DFT-PBEsol gives MgMnSe2 (space group Cm) (remark: not the ground state) a magnetic moment of 1.25 μB per atom.